Calculated properties

Compound & Symmetry & System & Method & Result \\
\hline
orthorhombic W₂Ru₅Al & Amm2, orthorhombic & - & HSE12 & density of states within about 0.2 eV of the Fermi energy 0.392 states/eV per atom \\
Cr2Co5Ni & I4/mmm & - & r²SCAN+rVV10 & density of states within about 0.2 eV of the Fermi energy 1.236 states/eV per atom; spin polarisation of the electronic states near the Fermi level 16.14 %; largest atomic spin magnetic moment 1.890 Bohr magnetons \\
monoclinic Hf₂ZrSe₄Te₂ & Cm, monoclinic & at 8 GPa & r²SCAN+rVV10 & density of states within about 0.2 eV of the Fermi energy 0.176 states/eV per atom \\
tetragonal CaAg₂Si₂ & I4/mmm, tetragonal & -2.4% biaxial strain in the (100) plane & r²SCAN & density of states within about 0.2 eV of the Fermi energy 0.262 states/eV per atom; energy relative to the unstrained structure 12.92 meV/atom; ⟨σ_∥⟩ (tension positive) -4.710 GPa \\
monoclinic Co₂Ag₃Al₂ & C2/m, monoclinic & -2.4% biaxial strain in the (001) plane, other dimensions held & GGA-PBEsol & density of states within about 0.2 eV of the Fermi energy 0.607 states/eV per atom; energy relative to the unstrained structure 17.46 meV/atom; ⟨σ_∥⟩ (tension positive) -8.841 GPa \\
beta-Sn & I4₁/amd, tetragonal & +2.4% uniaxial strain along [001] & SG4 & density of states within about 0.2 eV of the Fermi energy 0.462 states/eV per atom; Fermi-surface average of v_F 12.69 10⁵ m/s; uniaxial stress (tension positive) 1.736 GPa \\
rhombohedral Cu₃Se₂ & R32, rhombohedral & at 12 GPa & OFR2 & density of states within about 0.2 eV of the Fermi energy 0.793 states/eV per atom \\
orthorhombic Ca₂IrRhZn₄ & Amm2, orthorhombic & - & HSE & density of states within about 0.2 eV of the Fermi energy 0.328 states/eV per atom \\
NbCu3 & I4/mmm & on the lattice of NbPd3 & GGA-PBEsol & density of states within about 0.2 eV of the Fermi energy 0.944 states/eV per atom; Fermi-surface average of v_F 2.689 10⁵ m/s \\
hexagonal Hf₃Ti₃CoSeS & P-6, hexagonal & +0.8% biaxial strain in the (0001) plane & HSE & density of states within about 0.2 eV of the Fermi energy 0.395 states/eV per atom; energy relative to the unstrained structure 1.639 meV/atom; ⟨σ_∥⟩ (tension positive) 1.992 GPa \\
AuAgIn2 & P3m1 & - & GGA-PBEsol & density of states within about 0.2 eV of the Fermi energy 0.389 states/eV per atom; Fermi-surface average of v_F 8.066 10⁵ m/s \\
tetragonal NbAlMo₆ & P4/mmm, tetragonal & +3% biaxial strain in the (001) plane & GGA-PBEsol & density of states within about 0.2 eV of the Fermi energy 0.978 states/eV per atom; energy relative to the unstrained structure 30.12 meV/atom; ⟨σ_∥⟩ (tension positive) 9.967 GPa \\